Simulation summary

| compound | theory | remark | result |
|---|---|---|---|
| non-crystalline aluminum silicon yttrium oxynitride (Si/(Al+Si+Y) = 0.3, Y/(Al+Si+Y) = 0.3, N/(N+O) = 0.23) | r2SCAN with HSE06's shift | a learned potential made the glass | calculated Tauc-plot optical bandgap 4.92 eV; n at 633 nm 1.829 |
| non-crystalline Ge₀.₂₂Te₀.₂₈Se₀.₅ | r2SCAN with HSE06's shift | a learned potential made the glass; this method failed a lab check: Tauc gap, between like materials | calculated Tauc-plot optical bandgap 1.29 eV |
| amorphous Ge21Te70Se9 | r2SCAN with HSE06's shift | a learned potential made the glass; this method failed a lab check: Tauc gap, between like materials | calculated Tauc-plot optical bandgap 0.724 eV |
| non-crystalline Ge₀.₂Te₀.₅Se₀.₂₅S₀.₀₅ | r2SCAN with HSE06's shift | a learned potential made the glass; this method failed a lab check: Tauc gap, between like materials | calculated Tauc-plot optical bandgap 0.953 eV |
| non-crystalline silicon boron oxynitride (B/(Si+B) = 0.31, N/(N+O) = 0.56) | r2SCAN with HSE06's shift | a learned potential made the glass | calculated Tauc-plot optical bandgap 4.82 eV; n at 633 nm 1.762 |
| non-crystalline Ag₀.₂Ge₀.₁₂Si₀.₁₁S₀.₅₇ | r2SCAN with HSE06's shift | a learned potential made the glass; this method failed a lab check: Tauc gap, between like materials | calculated Tauc-plot optical bandgap 1.90 eV |
| non-crystalline Pb₀.₅Bi₀.₂Ba₀.₁Te₀.₂O₁.₃ | r2SCAN with HSE06's shift | a learned potential made the glass | calculated Tauc-plot optical bandgap 2.99 eV; n at 633 nm 2.235 |
| non-crystalline Zr₀.₅₁Ti₀.₃₂Ba₀.₁₇O₁.₈₃ | r2SCAN with HSE06's shift | a learned potential made the glass | calculated Tauc-plot optical bandgap 4.56 eV; n at 633 nm 2.127 |
| non-crystalline Sb₀.₄₆Se₀.₅₄ | r2SCAN with HSE06's shift | a learned potential made the glass; this method failed a lab check: Tauc gap, between like materials | calculated Tauc-plot optical bandgap 1.01 eV |
| non-crystalline Zn₀.₅₈Ge₀.₂₂W₀.₂O₁.₆₂ | r2SCAN with HSE06's shift | a learned potential made the glass | calculated Tauc-plot optical bandgap 4.07 eV; n at 633 nm 1.905 |
| amorphous Ti91Bi9 oxide | r2SCAN with HSE06's shift | a learned potential made the glass | calculated Tauc-plot optical bandgap 3.89 eV; n at 633 nm 2.446 |
| non-crystalline silicon aluminum oxynitride (Al/(Si+Al) = 0.11, N/(N+O) = 0.34) | r2SCAN with HSE06's shift | a learned potential made the glass | calculated Tauc-plot optical bandgap 5.64 eV; n at 633 nm 1.680 |